Calculated properties

We ran DFT-HSE06 on the Cd_Al defect (6-fold site) in intermetallic Ba3Mg2Al7 (R-3m) (1 of 28 replaced) and found that its average DOS within approximately ±0.4 eV of the Fermi level is 0.398 states/eV per atom.
When the gold tin antimonide Au3SnSb2 (Fmmm) is calculated with DFT-r2SCAN, the average DOS within approximately ±0.4 eV of the Fermi level is 0.395 states/eV per atom, the VRH shear modulus G is 22.20 GPa, the E_VRH is 61.22 GPa, the Poisson's ratio (Voigt–Reuss–Hill average) is 0.379, the longitudinal wave speed c_L in a polycrystal is 3.167 km s⁻¹ and the polycrystalline transverse sound velocity is 1.398 km s⁻¹.
We ran r2SCAN+SOC on the hafnium tantalum niobium carbide HfTa2NbC4 (Pmm2) and found that its average DOS within approximately ±0.4 eV of the Fermi level is 0.304 states/eV per atom.
We ran r2SCAN+SOC on the Va_Cl^0 defect in rubidium technetium chloride Rb2TcCl6 (Fm-3m) (cell size N_atoms = 36) and found that its average DOS within approximately ±0.4 eV of the Fermi level is 0.868 states/eV per atom.
We ran DFT-PBEsol on the strontium tin phosphide Sr4SnP (P4/mmm) and found that its average DOS within approximately ±0.4 eV of the Fermi level is 0.413 states/eV per atom.
When intermetallic CaAgCu2Ni2 (Imm2) is calculated with DFT-HSE06, the average DOS within approximately ±0.4 eV of the Fermi level is 0.381 states/eV per atom, the VRH shear modulus G is 45.19 GPa, the E_VRH is 117.7 GPa, the Poisson's ratio (Voigt–Reuss–Hill average) is 0.302, the longitudinal wave speed c_L in a polycrystal is 4.654 km s⁻¹ and the polycrystalline transverse sound velocity is 2.477 km s⁻¹.
We ran DFT-r2SCAN on a neutral Mo-on-Zn antisite in MoPd6Zn (P4/mmm) (32-atom cell) and found that its average DOS within approximately ±0.4 eV of the Fermi level is 0.765 states/eV per atom.
We ran DFT-PBEsol on the Va_Sr^0 defect in Sr2Cu3Se2O2 (I4/mmm) (cell size N_atoms = 36) (remark: doubtful: a missing or small moment may come from starting with too little spin, or none) and found that its average DOS within approximately ±0.4 eV of the Fermi level is 0.406 states/eV per atom.
We ran DFT-r2SCAN on Ca2PtGe2 (C2/m) and found that its average DOS within approximately ±0.4 eV of the Fermi level is 0.387 states/eV per atom.
We ran r2SCAN+D3(BJ)-ATM on Zn3Al2Si3N8 (Pm) and found that its average DOS within approximately ±0.4 eV of the Fermi level is 0.104 states/eV per atom.
We ran DFT-PBEsol on the (100) surface of PtIn5 (P21/m) (8.3 Å film) and found that its average DOS within approximately ±0.4 eV of the Fermi level is 0.476 states/eV per atom.
When the Al_Ni defect in rhombohedral Ni3C (doped with 4.17% aluminum) is calculated with DFT-r2SCAN, the average DOS within approximately ±0.4 eV of the Fermi level is 0.527 states/eV per atom.
When the Va_Ga^0 defect in intermetallic Ir2ZnGa (P4/mmm) (cell size N_atoms = 32) is calculated with DFT-r2SCAN, the average DOS within approximately ±0.4 eV of the Fermi level is 0.433 states/eV per atom.
We ran DFT-PBEsol on Ta substituting for Mg in AlB2-type MgB2 (P6/mmm) (1 in 18) and found that its average DOS within approximately ±0.4 eV of the Fermi level is 0.216 states/eV per atom.
We ran DFT-r2SCAN on the P_O defect in corundum-type V2O3 (1 of 24 replaced) (remark: doubtful: the cells may be in different spin or electronic states, so their differences needn't come from the stated change) and found that its average DOS within approximately ±0.4 eV of the Fermi level is 0.530 states/eV per atom, its spin polarization near the Fermi level is 56.85 % and its total spin moment m_s of the cell is 21.04 μB.
We ran DFT-PBEsol on As substituting for Cr in C15 NbCr2 (Fd-3m) (1 in 16) and found that its average DOS within approximately ±0.4 eV of the Fermi level is 1.002 states/eV per atom.